formula & case & theory & d(Rh–Cl) in the adsorbate [angstrom] \\
\hline
RhCl(CO)$_2$ adsorbed on (110)-oriented, Al/Rh-terminated RhAl after prior adsorption of 11.9 H atoms per nm² & simulation cell of 1.01 nm² in the surface plane & rev-vdW-DF2 & 2.48 \\